Calculated properties

| Formula | Symmetry | System | Method | Remark | Result |
|---|---|---|---|---|---|
| tetragonal La2ZnO2 | #139 | - | HSE06 | - | DOS near E_F (about ±0.4 eV) 0.397 states/eV per atom |
| trigonal RhTeBr | #156 | freestanding sheet, 3-layer-thick film | r²SCAN+D3(BJ) | doubtful | E_vac − E_F 3.96 eV |
| tetragonal Ag2Cu3 | #123 | - | MEAM (force field) | - | Hill-averaged shear modulus G_H 49.95 GPa; modulus of elasticity (Hill average) 133.0 GPa; single-crystal elastic constant C11 212.6 GPa; single-crystal elastic constant C12 82.97 GPa; single-crystal elastic constant C13 111.6 GPa; single-crystal elastic constant C33 149.8 GPa |
| Ni2Al5 | - | (001) thin film, approximately 10 Å thick, with In on the outermost Al sites | r²SCAN | - | computed energy gap 0.00 eV |
| tetragonal FrRb2TaTe4 | #121 | neutral Ta vacancy (V_Ta), periodic cell with 32 atoms | HSE06 | - | computed largest energy gap near the Fermi level 0.890 eV; computed energy separation between the highest filled and lowest empty states 0.890 eV; total magnetic moment per cell 3 μ_B; largest local spin magnetic moment μ_spin 0.491 μ_B |
| X1-Lu2SiO5 | - | Na dopant on a Lu site (Na_Lu) (site 2 of 2), 1 out of 8 | PBEsol | doubtful: the cell isn't fully relaxed | total magnetic moment per cell 2 μ_B; largest local spin magnetic moment μ_spin 0.317 μ_B |
| orthorhombic VNi | #62 | Ta dopant on a vanadium site (Ta_V) (10-fold site), 1 out of 16 | OFR2 | - | DOS near E_F (about ±0.4 eV) 1.007 states/eV per atom |
| tetragonal Co2Cu2Ag3Al | #99 | - | EAM (force field) | doubtful: it relaxed to a cell whose proportions differ from the given one's by over 8% | polycrystalline shear wave velocity 2.202 km s⁻¹; Debye temperature Θ_D from the average sound velocity 302.6 K |
| rhombohedral Sc2CS | #166 | neutral S vacancy (V_S), periodic cell with 28 atoms | r²SCAN | - | mean outward relaxation of the nearest neighbours around the defect 0.032 angstrom; maximum host-atom displacement Δr_max 0.042 angstrom |
| orthorhombic Ni2AuGa | #51 | (001)-oriented surface, 12.3 Å thick layer | HSE06 | - | computed energy gap 0.00 eV |
| monoclinic CdZn4SeTe4 | #8 | Ag dopant on a Cd site (Ag_Cd), 1 out of 5 | PBEsol | - | substitution energy E_sub 1.23 eV |
| TiVRuSi2 | Pmc21 | - | SG4 | - | DOS near E_F (about ±0.4 eV) 0.869 states/eV per atom |
| TiHf2TaSe8 | C2/m | Sb substituting for Se (next to 1 Hf and 2 Ta), 1 in 24 | HSE06+D3(BJ) | - | DOS near E_F (about ±0.4 eV) 0.254 states/eV per atom |
| rhombohedral In4GaAs5 | #160 | (11-20)-oriented surface, 8.5 Å thick layer | r²SCAN | - | ionization potential (IP) 5.17 eV |
| monoclinic W2Se3Te | #10 | As dopant on a Te site (As_Te), 1 out of 4 | r²SCAN | doubtful: the moment doesn't fit the electron count, so bands are partly filled on this k-mesh | total magnetic moment per cell 0.656 μ_B; largest local spin magnetic moment μ_spin 0.121 μ_B |
| monoclinic Ba4PbAt4 | #12 | - | PET-MAD-S 1.6 (machine-learned potential) | - | softest optical mode frequency at q = 0 (negative if unstable) 21.13 1/cm |
| rhombohedral LaYSbTe | #160 | Pb dopant on a Sb site (Pb_Sb), 1 out of 7 | LDA | - | DOS near E_F (about ±0.4 eV) 0.397 states/eV per atom |
| orthorhombic Sr2MgBi2 | #36 | (100)-oriented surface, 4.9 Å thick layer | PET-MAD-S 1.6 (machine-learned potential) | - | surface energy per unit area 0.66 J/m² |
| tetragonal BaPdGeSi2 | #107 | (100)-oriented surface, 4.4 Å thick layer | MACE-MPA-0 (machine-learned potential) | - | surface energy per unit area 0.67 J/m² |
| Ba2WO3F4 | Cc | As substituting for O (site 3 of 3), 1 in 12 | PBEsol | doubtful | computed largest energy gap near the Fermi level 1.167 eV |
| α-MoB2 | P6/mmm | neutral C interstitial, 24-atom cell, Mo-rich | r²SCAN | - | E_f 4.59 eV |
| BaCu2HfSe4 | I222 | - | HSE06 | - | ΔH_f -1.19 eV per atom |
| tetragonal Pd4Au3Sn | #139 | (100)-oriented surface, 6.3 Å thick layer | PBEsol | - | DOS near E_F (about ±0.2 eV) 0.365 states/eV per atom |
| orthorhombic Ti2VSi2Ge | #65 | (010)-oriented surface, 4.3 Å thick layer | HSE06 | - | computed energy gap 0.00 eV |